Simulation summary

PBEsol ΔSCF on HSE06 geometries gives a Ga atom (bonded to 4 N at 1.92 to 1.95 Å; 3.8 Å from the defect's centre; 6.2 Å into the GaN from the interface at the Ga face (0001) of GaN) at interstitial H (charge -1; 2.9 Å into the GaN from the interface at the Ga face (0001) of GaN) in a stack of pseudomorphic Al$_{0.25}$Ga$_{0.75}$N/GaN(0001) (remark: atoms' shifts narrowly missed their lab check; one small model of the interface; the alloy is an ordered stand-in) a ΔE$_B$(Ga 2p) relative to the same atom in the defect-free system of -0.42 eV, an initial-state contribution to the Ga 2p core-level shift relative to the same atom without the defect of -0.41 eV and a final-state contribution to the Ga 2p core-level shift relative to the same atom without the defect of -0.01 eV.

LAK ΔSCF on r²SCAN geometries predicts that a Ga atom (with a share of the trapped electrons; neighbours O at 1.87, 1.89 and 1.92 Å; nearest metal Zn at 2.31 Å; 4.15 Å from the defect) at interstitial H (charge -1; as a hydroxyl; nearest metals Zn at 2.2 Å, Zn at 2.5 Å, Ga at 2.5 Å, Ga at 2.7 Å and Ga at 2.7 Å) in amorphous oxide of Ga and Zn in the atomic ratio 2:1 (remark: not checked against measurements; a learned potential made the glass; the structure isn't a minimum in HSE06; metals trap two of the electrons; includes a lasting rearrangement of the glass; without the cell's charged background, about 0.2 eV higher per unit of positive charge) has a Ga 2p binding energy relative to the average for gallium in the defect-free film of -1.07 eV.

LAK ΔSCF on r²SCAN geometries predicts that a Ga atom (with a share of the trapped electrons; neighbours O at 1.89, 1.90 and 1.93 Å; nearest metal Ga at 2.63 Å; 1.65 Å from the defect) at an O vacancy (charge 0; the missing O was bonded to 3 Ga; nearest metals Ga at 1.6 Å, Ga at 1.7 Å, Ga at 2.3 Å, Ga at 3.2 Å and Ga at 3.3 Å) in amorphous oxide of Ga and Zn in the atomic ratio 5:1 (remark: not checked against measurements; a learned potential made the glass; includes a lasting rearrangement of the glass) has a Ga 2p binding energy relative to the average for gallium in the defect-free film of -0.25 eV.

r²SCAN ΔSCF gives a vacant P site next to a Cd substitutional on Ga in cubic GaP (charge +2, atom: Ga with 3 P at 2.29 to 2.30 Å, 2.9 Å from the defect) (remark: such values missed their lab check, which had only other elements; one k-point can split like atoms by about 0.3 eV) a Ga 2p XPS chemical shift relative to the defect-free host of 1.19 eV, a Ga 2p BE shift due to initial-state effects, relative to the perfect lattice of 1.25 eV and a final-state relaxation contribution to the Ga 2p BE shift from the perfect-lattice value of -0.06 eV.

HSE06 ΔSCF gives a Ga atom (bonded to 1 H at 1.60 Å and 3 O at 1.81 to 1.88 Å; bonded to the added H; 0.6 Å into the β-Ga2O3 from the interface) at interstitial H (charge -1; 1.1 Å into the β-Ga2O3 from the interface) in a stack of amorphous SiO2 on β-Ga2O3(-201) (remark: atoms' shifts narrowly missed their lab check; one small model of the interface; includes a wider rearrangement of the stack; a lower structure may be missing) a shift in Ga 2p binding energy relative to the average Ga 2p line in pristine β-Ga$_2$O$_3$ of -0.61 eV.

PBEsol ΔSCF on HSE06 geometries gives a Ga atom (bonded to 4 O at 1.81 to 2.00 Å; 2.6 Å from the defect's centre; 4.6 Å into the amorphous InGaZnO4 from the interface) at a Ga vacancy with added 2 H (charge +1; 2.1 Å into the amorphous InGaZnO4 from the interface) in a stack of bilayer of a-SiO$_2$ on top of a-InGaZnO$_4$ (remark: atoms' shifts narrowly missed their lab check; one small model of the interface; includes a wider rearrangement of the stack; an unsure alignment; atoms move off their sites) a ΔE$_B$(Ga 2p) relative to the same atom in the defect-free system of 0.81 eV, an initial-state contribution to the Ga 2p core-level shift relative to the same atom without the defect of 0.88 eV and a final-state contribution to the Ga 2p core-level shift relative to the same atom without the defect of -0.07 eV.

r²SCAN ΔSCF gives a Ga atom (with a share of the trapped electrons; neighbours O at 1.85, 1.87 and 2.02 Å; nearest metal Ga at 2.55 Å; 1.7 Å from the defect) at an O vacancy (charge 0; the missing O was bonded to 2 Ga and 1 Zn; nearest metals Ga at 1.5 Å, Ga at 1.7 Å, Ga at 3.5 Å, Ga at 3.6 Å and Zn at 3.6 Å) in amorphous oxide of Ga and Zn in the atomic ratio 1:1 (remark: not checked against measurements; a learned potential made the glass; includes a lasting rearrangement of the glass) a Ga 2p binding energy relative to the average for gallium in the defect-free film of 0.10 eV.

LAK ΔSCF on r²SCAN geometries predicts that a Ga atom (neighbours O at 1.82, 1.88, 1.89 and 1.89 Å; nearest metal Ga at 3.02 Å; 2.87 Å from the defect) at interstitial H (charge +1; as a hydroxyl; nearest metals Ga at 2.4 Å, Ga at 2.5 Å, Zn at 2.6 Å, Zn at 2.7 Å and Ga at 2.9 Å) in amorphous In-Ga-Zn oxide (In:Ga:Zn = 1:3:6) (remark: not checked against measurements; a learned potential made the glass; without the cell's charged background, about 0.2 eV higher per unit of positive charge) has a Ga 2p binding energy relative to the average for gallium in the defect-free film of 0.25 eV.

PBEsol ΔSCF on HSE06 geometries predicts that a Ga atom (bonded to 4 O at 1.80 to 1.89 Å; 1.2 Å from the defect's centre; 0.8 Å into the amorphous InGaZnO4 from the interface) at an O vacancy with added 2 H (charge +4; 1.9 Å into the amorphous InGaZnO4 from the interface) in a stack of bilayer of a-Al$_2$O$_3$ on top of a-InGaZnO$_4$ (remark: atoms' shifts narrowly missed their lab check; one small model of the interface; includes a wider rearrangement of the stack; atoms move off their sites; the passivant doesn't stay bonded at the defect) has a ΔE$_B$(Ga 2p) relative to the same atom in the defect-free system of 1.84 eV, an initial-state contribution to the Ga 2p core-level shift relative to the same atom without the defect of 1.81 eV and a final-state contribution to the Ga 2p core-level shift relative to the same atom without the defect of 0.03 eV.

r²SCAN ΔSCF predicts that a Ga atom (neighbours O at 1.83, 1.84, 1.87 and 1.89 Å; nearest metal Zn at 3.08 Å; 1.97 Å from the defect) at an O vacancy (charge +2; the missing O was bonded to 1 Ga and 2 Zn; nearest metals Zn at 2.0 Å, Ga at 2.0 Å, Zn at 2.2 Å, Ga at 3.2 Å and Zn at 3.2 Å) in amorphous oxide of Ga and Zn in the atomic ratio 1:2 (remark: not checked against measurements; a learned potential made the glass; includes a lasting rearrangement of the glass; without the cell's charged background, about 0.2 eV higher per unit of positive charge) has a Ga 2p binding energy relative to the average for gallium in the defect-free film of 0.28 eV.

r²SCAN ΔSCF predicts that a Ga atom (neighbours O at 1.84, 1.86, 1.96 and 2.03 Å; H at 1.75 Å; nearest metal In at 2.97 Å; 1.75 Å from the defect) at an O vacancy holding one H (charge +1; as H on metal; the missing O was bonded to 2 In and 2 Ga; nearest metals Ga at 2.0 Å, In at 2.0 Å, In at 2.2 Å, Ga at 2.5 Å and Ga at 3.7 Å) in amorphous In-Ga oxide (In:Ga = 2:1) (remark: not checked against measurements; a learned potential made the glass; without the cell's charged background, about 0.2 eV higher per unit of positive charge) has a Ga 2p binding energy relative to the average for gallium in the defect-free film of -0.04 eV.

r²SCAN ΔSCF predicts that a Ga atom (with a share of the trapped electrons; neighbours O at 1.86, 1.86 and 1.87 Å; nearest metal Zn at 2.53 Å; 1.71 Å from the defect) at an O vacancy with one H 2.1 Å away (charge -1; as H on metal; the missing O was bonded to 1 Ga and 3 Zn; the metals nearest to the vacant site are Ga at 1.7 Å, Zn at 1.8 Å, Zn at 2.0 Å, Zn at 2.6 Å and Zn at 2.7 Å) in amorphous InGaZnO$_4$ generated with a cooling rate of 270 K/ps (remark: not checked against measurements; a learned potential made the glass; it may ionize in a larger cell; metals trap two of the electrons, and in HSE06 such forms are almost never as stable as charge +1; includes a lasting rearrangement of the glass; without the cell's charged background, about 0.2 eV higher per unit of positive charge) has a Ga 2p binding energy relative to the average for gallium in the defect-free film of -1.40 eV.

r²SCAN ΔSCF gives a Ga atom (neighbours O at 1.82, 1.84 and 1.85 Å; H at 1.64 Å; nearest metal Zn at 2.89 Å; 1.64 Å from the defect) at an O vacancy holding one H (charge +1; as H on metal; the missing O was bonded to 1 Ga and 3 Zn; nearest metals Ga at 1.7 Å, Zn at 2.0 Å, Zn at 2.3 Å, Zn at 2.4 Å and Zn at 3.4 Å) in amorphous oxide of Ga and Zn in the atomic ratio 1:5 (remark: not checked against measurements; a learned potential made the glass; without the cell's charged background, about 0.2 eV higher per unit of positive charge) a Ga 2p binding energy relative to the average for gallium in the defect-free film of 0.16 eV.

HSE06 ΔSCF on r²SCAN geometries gives a Ga atom (neighbours O at 1.84, 1.87 and 1.87 Å; H at 1.54 Å; nearest metal Ga at 3.13 Å; 1.54 Å from the defect) at an O vacancy holding two H (charge 0; as two H on metals; the missing O was bonded to 1 In and 2 Ga; nearest metals Ga at 2.0 Å, In at 2.0 Å, Ga at 2.4 Å, Ga at 3.0 Å and Ga at 3.2 Å) in amorphous oxide of In and Ga in the atomic ratio 1:5 (remark: not checked against measurements; a learned potential made the glass) a Ga 2p binding energy relative to the average for gallium in the defect-free film of 0.10 eV.

r²SCAN ΔSCF gives a Ga atom (neighbours O at 1.84, 1.86, 1.90 and 1.93 Å; nearest metal Ga at 2.84 Å; 2.55 Å from the defect) at an O vacancy (charge +2; the missing O was bonded to 3 Ga; nearest metals Ga at 2.3 Å, Ga at 2.3 Å, Ga at 2.5 Å, Ga at 3.1 Å and Ga at 3.1 Å) in amorphous form of Ga$_2$O$_3$ (remark: not checked against measurements; a learned potential made the glass; without the cell's charged background, about 0.2 eV higher per unit of positive charge) a Ga 2p binding energy relative to the average for gallium in the defect-free film of 0.67 eV.

LAK ΔSCF on r²SCAN geometries predicts that a Ga atom (neighbours O at 1.87, 1.87, 1.94, 1.99 and 2.07 Å; nearest metal In at 3.20 Å) in amorphous oxide of In and Ga in the atomic ratio 3:1 (quenched sample no. 5, free of defects) (remark: not checked against measurements; a learned potential made the glass) has a Ga 2p binding energy relative to the average for gallium in the defect-free film of 0.21 eV.

HSE06 ΔSCF on r²SCAN geometries predicts that a Ga atom (with a share of the trapped electrons; neighbours O at 1.87, 1.89 and 1.93 Å; nearest metal In at 2.69 Å; 1.6 Å from the defect) at an O vacancy (charge 0; the missing O was bonded to 1 In and 2 Ga; nearest metals Ga at 1.6 Å, In at 1.7 Å, Ga at 2.8 Å, Ga at 3.2 Å and Ga at 3.6 Å) in amorphous In-Ga-Zn-O (In:Ga:Zn = 2:3:1) (remark: not checked against measurements; a learned potential made the glass; includes a lasting rearrangement of the glass) has a Ga 2p binding energy relative to the average for gallium in the defect-free film of -0.28 eV.

HSE06 ΔSCF on r²SCAN geometries gives a Ga atom (with a share of the trapped electrons; neighbours O at 1.93, 2.01, 2.01 and 2.08 Å; nearest metal Ga at 2.65 Å; 1.6 Å from the defect) at an O vacancy (charge 0; the missing O was bonded to 2 Ga and 2 Zn; nearest metals Ga at 1.5 Å, Ga at 1.6 Å, Zn at 2.5 Å, Zn at 2.8 Å and Zn at 3.3 Å) in amorphous In-Ga-Zn-O (In:Ga:Zn = 1:1:4) (remark: not checked against measurements; a learned potential made the glass; includes a lasting rearrangement of the glass) a Ga 2p binding energy relative to the average for gallium in the defect-free film of -0.19 eV.

r²SCAN ΔSCF on HSE06 geometries gives a Ga atom (bonded to 1 N at 1.91 Å and 4 O at 1.93 to 2.11 Å; bonded to the added N; 0.9 Å into the amorphous In3GaZn2O8 from the interface) at an O vacancy with added N (charge -1; 0.1 Å into the amorphous In3GaZn2O8 from the interface) in a stack of bilayer of a-Al$_2$O$_3$ on top of a-In$_3$GaZn$_2$O$_8$ (remark: atoms' shifts narrowly missed their lab check; one small model of the interface) a Ga 2p binding energy shift relative to the average inside the defect-free amorphous In$_3$GaZn$_2$O$_8$ of -0.18 eV.

r²SCAN ΔSCF on HSE06 geometries predicts that a Ga atom (bonded to 1 O at 1.89 Å and 3 N at 1.94 to 1.96 Å; 2.6 Å from the defect's centre; 0.9 Å into the GaN from the interface at the Ga face (0001) of GaN) at interstitial H (charge -1; 2.7 Å into the GaN from the interface at the Ga face (0001) of GaN) in a stack of Al2O3 on GaN(0001) (remark: atoms' shifts narrowly missed their lab check; one small model of the interface; the glass has partly ordered) has a Ga 2p core-level shift relative to the mean binding energy inside defect-free GaN of -0.15 eV.

HSE06 ΔSCF on r²SCAN geometries gives a Ga atom (with a share of the trapped electrons; neighbours O at 1.82, 1.86 and 2.05 Å; nearest metal In at 2.57 Å; 2.34 Å from the defect) at interstitial H (charge -1; as a hydroxyl; nearest metals Ga at 2.3 Å, Zn at 2.4 Å, Zn at 2.7 Å, In at 2.8 Å and Ga at 2.8 Å) in amorphous In-Ga-Zn-O (In:Ga:Zn = 1:3:2) (remark: not checked against measurements; a learned potential made the glass; metals trap two of the electrons, and in HSE06 such forms are almost never as stable as charge +1; includes a lasting rearrangement of the glass; without the cell's charged background, about 0.2 eV higher per unit of positive charge) a Ga 2p binding energy relative to the average for gallium in the defect-free film of -0.22 eV.

r²SCAN ΔSCF gives a vacant N site next to a Ca substitutional on Ga in wurtzite GaN (P6$_3$mc) (charge +2, atom: Ga with 3 N at 1.86 to 1.87 Å, 2.4 Å from the defect) (remark: such values missed their lab check, which had only other elements) a Ga 2p XPS chemical shift relative to the defect-free host of 1.66 eV, a Ga 2p BE shift due to initial-state effects, relative to the perfect lattice of 1.87 eV and a final-state relaxation contribution to the Ga 2p BE shift from the perfect-lattice value of -0.21 eV.

PBEsol ΔSCF on HSE06 geometries gives a Ga atom (bonded to 2 N at 1.89 to 1.95 Å and 2 O at 1.98 to 2.00 Å; bonded to the added O; 0.8 Å into the GaN from the interface at the Ga face (0001) of GaN) at an N vacancy with added O (charge +1; 1.3 Å into the GaN from the interface at the Ga face (0001) of GaN) in a stack of SiO$_2$/GaN structure with polar interfaces (remark: atoms' shifts narrowly missed their lab check; one small model of the interface) a ΔE$_B$(Ga 2p) relative to the same atom in the defect-free system of 0.85 eV, an initial-state contribution to the Ga 2p core-level shift relative to the same atom without the defect of 0.76 eV and a final-state contribution to the Ga 2p core-level shift relative to the same atom without the defect of 0.09 eV.

r²SCAN ΔSCF gives a Mg substitutional on Al next to a Ga substitutional on Al in wurtzite AlN (P6$_3$mc) (charge -1, atom: Ga with 4 N at 1.91 to 1.96 Å, part of the defect) (remark: such values missed their lab check, which had only other elements) a Ga 2p core-level shift with respect to Ga_Al in the 0 charge state of -0.59 eV, an initial-state Ga 2p binding-energy shift with respect to the Ga_Al defect with charge 0 of -0.58 eV and a core-hole screening contribution to the Ga 2p binding-energy shift with respect to substitutional Ga_Al with charge 0 of -0.01 eV.